Calculated properties

PBEsol on HSE06 geometries predicts that the model's 47 Si atoms bonded to four N in the amorphous Si3N4 in a stack of GaN/Si3N4 heterostructure formed on the polar surfaces of GaN (remark: atoms' shifts narrowly missed their lab check; one small model of the interface; the frozen core made Si's shifts 12% too large in test molecules) has a mean initial-state Si 2p binding-energy shift (relative to the mean line inside the amorphous Si3N4) of -0.02 eV, a lowest initial-state Si 2p binding-energy shift (relative to the mean line inside the amorphous Si3N4) of -0.97 eV and a highest initial-state Si 2p binding-energy shift (relative to the mean line inside the amorphous Si3N4) of 0.99 eV.
DFT-LDA gives polar orthorhombic ZrO2 (space group Pca2_1) with 3.12% of the cations replaced by Zn and 3.12% by Mo (stress-free, one quasi-random Zr30ZnMoO64 cell) (remark: not checked against measurements) a computed band gap (counting any defect levels) of 1.8 eV.
rev-vdW-DF2 predicts that an ordered monolayer of the thiol C4H10S (R-SH → RS* + ½ H2, R = butyl) on bare Rh(111) (remark: not checked against measurements; a small difference, which magnifies errors) has a reaction energy per added molecule (on going from 4.02 to 4.60 per nm², negative if favourable) of -1.9 eV and a reaction energy per added molecule (on going from 4.60 to 5.36 per nm², negative if favourable) of -1.5 eV.
r2SCAN meta-GGA gives iridium in an interstitial position in α-alumina [No. 167] (net spin 0 μB at charge +3 and 1 μB at charge +2, in a metastable form at charge +2) (remark: the same atoms are lower as another defect; such values missed their lab check) an emission width at 0 K (hole capture at charge +2) of 0.78 eV.
r²SCAN-D4//ωB97X-D3(BJ) gives the gas-phase ion-pair formation e⁻ + ZnCl(OPh) → Zn(OPh)⁺ + Cl⁻ + e⁻ (remark: not checked against measurements; a ground state's spin is unsure) a thermochemical threshold energy at 0 K of 8.33 eV.
r²SCAN with spin–orbit coupling + Boltzmann transport with a constant relaxation time gives D019 Mg3Sn (r2SCAN structure) (remark: the same calculation in r2SCAN missed its lab check on Hall coefficients for a constant mean free path; a component's sign depends on the scattering that is assumed) an ordinary weak-field Hall coefficient at 295 K (negative if electron-like) (field along a) of -1.06 ×10⁻¹⁰ m³/C, an ordinary weak-field Hall coefficient at 295 K (negative if electron-like) (field along c) of 1.21 ×10⁻¹⁰ m³/C and an ordinary weak-field Hall coefficient at 295 K (negative if electron-like) (averaged over directions) of -0.300 ×10⁻¹⁰ m³/C.
ωB97M-V//ωB97X-D3(BJ) gives the gas-phase reaction Si(CH3)2(N(CH3)2)2 + Si(NH2)4 → Si(CH3)2(N(CH3)2)(NHSi(NH2)3) + HN(CH3)2 (second reactant: a molecular model of an amino group; surface modeled: silicon nitride) (remark: not checked against measurements) a reaction enthalpy at 298 K of -15.5 kJ/mol, a Gibbs energy of reaction at 100 °C and 1 bar of -16.5 kJ/mol, a Gibbs energy of reaction at 200 °C and 1 bar of -16.4 kJ/mol, a Gibbs energy of reaction at 300 °C and 1 bar of -16.2 kJ/mol and a Gibbs energy of reaction at 400 °C and 1 bar of -15.9 kJ/mol.
PBE0-D3(BJ)//ωB97X-D3(BJ) predicts that the gas-phase dissociative ionization e⁻ + BCl2(NMe2) → BCl2⁺ + NMe2 + 2 e⁻ (remark: not checked against measurements) has a thermochemical threshold energy at 0 K of 12.63 eV.